Q: What does PBEsol, harmonic give for GdPd2In (space group Fm-3m)?
A: The lowest non-acoustic phonon frequency at Γ using the PBEsol functional (negative values denote imaginary modes) is 73 cm-1, the PBEsol wavenumber of the highest mode at q = 0 with no LO-TO correction is 139 cm-1, the lowest cell-doubling zone-boundary phonon frequency from PBEsol (imaginary frequencies given as negative) is 34 cm-1, the most negative phonon frequency (PBEsol, 0 if no imaginary modes) is -10 cm-1 and the upper edge of the PBEsol phonon spectrum is 153 cm-1.

Q: What does PBEsol, harmonic give for Pt2Si3 (space group P63/mmc)?
A: The lowest non-acoustic phonon frequency at Γ using the PBEsol functional (negative values denote imaginary modes) is -21 cm-1, the PBEsol wavenumber of the highest mode at q = 0 with no LO-TO correction is 347 cm-1, the lowest cell-doubling zone-boundary phonon frequency from PBEsol (imaginary frequencies given as negative) is -23 cm-1, the most negative phonon frequency (PBEsol, 0 if no imaginary modes) is -23 cm-1 and the upper edge of the PBEsol phonon spectrum is 406 cm-1.

Q: What does PBEsol, harmonic give for Nb3HfC4 (space group #221)?
A: The lowest non-acoustic phonon frequency at Γ using the PBEsol functional (negative values denote imaginary modes) is 183 cm-1, the PBEsol wavenumber of the highest mode at q = 0 with no LO-TO correction is 643 cm-1, the lowest cell-doubling zone-boundary phonon frequency from PBEsol (imaginary frequencies given as negative) is 79 cm-1, the most negative phonon frequency (PBEsol, 0 if no imaginary modes) is 0 cm-1, the upper edge of the PBEsol phonon spectrum is 725 cm-1 and the centroid of the PBEsol phonon density of states is 382 cm-1.

Task: estimate the PBEsol, harmonic result for Ba2LaAsO6 (space group Fm-3m).
Answer: lowest non-acoustic phonon frequency at Γ using the PBEsol functional (negative values denote imaginary modes) 33 cm-1, PBEsol wavenumber of the highest mode at q = 0 with no LO-TO correction 725 cm-1, lowest cell-doubling zone-boundary phonon frequency from PBEsol (imaginary frequencies given as negative) 66 cm-1, most negative phonon frequency (PBEsol, 0 if no imaginary modes) 0 cm-1, upper edge of the PBEsol phonon spectrum 725 cm-1 and centroid of the PBEsol phonon density of states 290 cm-1